First-principles data

r2SCAN meta-GGA predicts that a Hg atom occupying a Cu lattice site (site 1 of 2) in Cu₃SbS₄ (Pmn2₁) (1 in 12) has a density of states within about 0.4 eV of the Fermi level of 0.333 states/eV per atom. optB88-vdW predicts that Hf substituting for Zr (site 3 of 3) in Zr5Ru6Al (C2/m) (1 in 10) has a density of states within about 0.4 eV of the Fermi level of 0.300 states/eV per atom. r2SCAN meta-GGA predicts that a C atom occupying a N lattice site in ZrTa₂N (P4/nmm) (1 in 8) has a density of states within about 0.4 eV of the Fermi level of 0.606 states/eV per atom. HSE06 hybrid DFT gives a Bi atom occupying a Sb lattice site in HfPdSb (Pnma) (1 in 8) a density of states within about 0.4 eV of the Fermi level of 0.300 states/eV per atom. r2SCAN meta-GGA gives LaPd₃Sn (Imma) a density of states within about 0.4 eV of the Fermi level of 0.496 states/eV per atom and a highest zone-centre vibration of the computed cell of 240.4 cm⁻¹. SCAN+rVV10 predicts that neutral In on the Ru site in RuIn₂ (P4/mmm) (24-atom cell) has a density of states within about 0.4 eV of the Fermi level of 0.381 states/eV per atom. r²SCAN+D3(BJ) gives TiTe₅ (Cmcm) (remark: doubtful) a density of states within about 0.4 eV of the Fermi level of 0.228 states/eV per atom. HSE06 hybrid DFT gives Pb substituting for In in Ni3AuInBi (P3m1) (1 in 6) a density of states within about 0.4 eV of the Fermi level of 0.342 states/eV per atom. DFT (PBEsol) predicts that PtAgF₆ (R3̄) has a density of states within about 0.4 eV of the Fermi level of 0.737 states/eV per atom. DFT (PBEsol) gives Zr₄CoAg (P4/mmm) a density of states within about 0.4 eV of the Fermi level of 0.806 states/eV per atom, a spin polarisation near the Fermi level of -6.87 % and a largest spin moment on one atom of 0.621 μB. DFT-LDA gives TaSnPt₂Se₈ (Pm) a density of states within about 0.4 eV of the Fermi level of 0.269 states/eV per atom. HSE06 hybrid DFT gives neutral Ta on the Zr site in ZrTaNb₄N₆ (P3m1) (48-atom cell) a density of states within about 0.4 eV of the Fermi level of 0.186 states/eV per atom. DFT (PBEsol) gives a Ti atom occupying a Ta lattice site (next to 12 Pd) in Ta₃Pd₇Au₂ (I4/mmm) (1 in 6) a density of states within about 0.4 eV of the Fermi level of 0.461 states/eV per atom. HISS predicts that a neutral Ca monovacancy (site 2 of 2) in CaPtAs (P6̄m2) (36-atom cell) (remark: doubtful) has a density of states within about 0.4 eV of the Fermi level of 0.355 states/eV per atom. SOGGA gives a Ga atom occupying a Ge lattice site in BaMg₂Zn₂Ge₂ (R3̄m) (1 in 8) (remark: doubtful) a density of states within about 0.4 eV of the Fermi level of 0.286 states/eV per atom. r2SCAN meta-GGA predicts that Fe5Ge3 (Im-3m) has a density of states within about 0.4 eV of the Fermi level of 0.820 states/eV per atom, a spin polarisation near the Fermi level of -51.42 % and a largest spin moment on one atom of 2.814 μB. When Fe5Ge3 (B8_2, P63/mmc) is measured, the ordered moment is 1.3 μB (for Fe, 0 K, 2a site). BEEF-vdW gives Pd₅Cu₄ (I4/mmm) a density of states within about 0.4 eV of the Fermi level of 0.907 states/eV per atom. r²SCAN+SOC predicts that Nb5Ga3 (I4/mcm) has a density of states within about 0.4 eV of the Fermi level of 0.625 states/eV per atom. r2SCAN meta-GGA gives a Pt atom occupying a Pd lattice site in Co₅Pd (P3̄m1) (12.5% Pt) a density of states within about 0.4 eV of the Fermi level of 0.815 states/eV per atom, a spin polarisation near the Fermi level of -67.40 %, a net spin moment of the cell of 73.62 μB and a largest spin moment on one atom of 1.974 μB. DFT (PBEsol) predicts that a Zn atom occupying a Ti lattice site in Ti₂C (I4₁/amd) (1 in 16) has a density of states within about 0.4 eV of the Fermi level of 0.603 states/eV per atom. optB88-vdW gives Cr₃Si (Pm3̄n) a density of states within about 0.4 eV of the Fermi level of 0.698 states/eV per atom. DFT (PBEsol) predicts that an O atom occupying a N lattice site (next to 3 Mo and 3 Ru) in Mo₂CrRuN₄ (P3̄m1) (1 in 16) has a density of states within about 0.4 eV of the Fermi level of 0.642 states/eV per atom, a spin polarisation near the Fermi level of 0.42 %, a net spin moment of the cell of 0.286 μB and a largest spin moment on one atom of 1.013 μB. SG4 gives NbS (P3̄m1) a density of states within about 0.4 eV of the Fermi level of 0.602 states/eV per atom. rev-vdW-DF2 predicts that a Ti atom occupying an Y lattice site in YNiIn (P31m) (1 in 9) has a density of states within about 0.4 eV of the Fermi level of 0.702 states/eV per atom.